When 4H-NbSe₂ in P-6m2, #187 is calculated with DFT (LDA) (remark: doubtful: it includes the strain energy of another functional's geometry), the ΔEf is -0.91 eV/atom.

When RuGe₂ in I4/mcm, #140 is calculated with hybrid DFT (HSE06), the ΔEf is -0.21 eV/atom.

When Zr₄Ru in R-3m, #166 is calculated with SCAN, the ΔEf is -0.29 eV/atom.

When TaMo₂WTe₈ in Imm2, #44 is calculated with r2SCAN+rVV10 (remark: doubtful: it includes the strain energy of another functional's geometry), the ΔEf is -0.24 eV/atom.

When BaMnBi₂O₈ in C2/m, #12 is calculated with vdW-DF-cx (remark: doubtful: it includes the strain energy of another functional's geometry), the ΔEf is -1.33 eV/atom.

When KIrS2 in P63/mmc is calculated with hybrid DFT (HSE06), the ΔEf is -0.88 eV/atom.

We ran DFT (PBEsol) on In₄GaAs₃Sb₂ in Imm2, #44 and found that its ΔEf is -0.02 eV/atom.

When YInAl2O6 in Cm is calculated with DFT (r2SCAN), the ΔEf is -2.91 eV/atom.

We ran WC on Pt₂CuZn in Pmmm, #47 and found that its ΔEf is -0.36 eV/atom.

We ran DFT (LDA) on Sc4PdAu2Ga in R-3m (remark: doubtful: it includes the strain energy of another functional's geometry) and found that its ΔEf is -0.82 eV/atom.

When MnSb2O6 in P-31m is calculated with DFT (PBEsol), the ΔEf is -1.48 eV/atom.

When Ga₂Sb₄N₃P₃ in P3m1, #156 is calculated with rVV10, the ΔEf is 0.26 eV/atom.

We ran LAK on Nb3Hf3GeSi2 in P-62m (remark: doubtful: it includes the strain energy of another functional's geometry) and found that its ΔEf is -0.52 eV/atom.

When ScAuGa in P-6m2, #187 is calculated with hybrid DFT (HSE06) (remark: doubtful: it includes the strain energy of another functional's geometry), the ΔEf is -0.79 eV/atom.

We ran optB88-vdW on Au₂CoSn in F-43m, #216 (remark: doubtful: it includes the strain energy of another functional's geometry) and found that its ΔEf is 0.27 eV/atom.

When Ag₈Cu in P-3m1, #164 is calculated with SG4, the ΔEf is 0.03 eV/atom.